DFT results

KWSbO6 in Ima2 was studied in r2SCAN+rVV10, where its bulk elastic modulus equals 103 GPa.

Within r2SCAN+rVV10, SbAsTe3 in C2/m is found to have a lowest optic-mode frequency ω_opt,min of 37 cm-1 and a highest zone-centre vibrational frequency including the LO shift of 193 cm-1.

Within DFT (r2SCAN), hcp Zn in P63/mmc is found to have a r2SCAN square-wire resistivity ρ (w = 8 nm, T = 300 K, any SOC correction included) of 14.4 μΩ·cm, a Drude relaxation time at 300 K of 9.3 fs, a Ziman resistivity ρ_e-ph at T = 77 K (r²SCAN plus SOC correction, if any) of 1.25 μΩ·cm, a Drude plasma frequency calculated with r2SCAN of 9.28 eV, a d ln ρ_e-ph/dT at T = 300 K (r2SCAN, SOC-corrected where applicable) of 0.346 % per K and a resistivity anisotropy ρ_max/ρ_min (r2SCAN, with any spin-orbit correction) of 1.16. Measurements on it find a plasma energy of 10 eV.

ScSbS3 in P21/m was studied in r2SCAN+D4, where its E_exf per unit area equals 14.1 meV/Å^2.

ordered Ba0.8Sr0.2O in R-3m was studied in BSE on r2SCAN, where its O K-edge XLD equals 0.26 Mb and its redshift of the first oxygen K-edge peak from the conduction band onset by the Bethe-Salpeter equation equals -1.8 eV.

Within DFT (r2SCAN), SrHf(BO3)2 in R-3 is found to have a r2SCAN-BTE phonon thermal conductivity at 300 K, maximised over all directions of 5.73 W m-1 K-1.

Within DFT (r2SCAN), Tl2CuAsO4 in P21 is found to have a formation enthalpy of -1.06 eV atom⁻¹.

Sr2CaO3 in Fddd was studied in DFT (r2SCAN), where its atomic volume equals 16.0 Å3/atom.

Sr3Si4 in C2/c was studied in r2SCAN, from the Fermi surface, where its mean free-carrier plasma frequency ω_pl equals 2.36 eV.

Within DFT (r2SCAN), HoPtGe in Pnma is found to have a phonon-limited resistivity at 300 K along the most conductive direction (r2SCAN) of 23.74 μΩ·cm.

Within DFT (r2SCAN), Co3Pd8 in C2/m is found to have a shear modulus μ of 61 GPa and an elastic modulus (E) of 164 GPa.

Within DFT (r2SCAN), Mn3GaN (manganese gallium nitride) in Pm-3m is found to have a density of 6.52 g/cm3, a decomposition energy ΔE_d (compound minus competing phases) of -13 meV/atom, a cohesive energy of 3.87 eV atom⁻¹ and a total DOS at the Fermi energy of 0.53 per eV per atom.